DFT results

Task: estimate the r2SCAN+rVV10 shifted to the HSE06 gap result for Tl2PdBrCl3 (Amm2).
Answer: refractive index at long wavelengths 2.04, electronic permittivity 4.16, refractive index at 589 nm 2.12, birefringence at long wavelengths 0.155, birefringence at 589 nm 0.190 and onset of direct absorption at 1 per μm 3.51 eV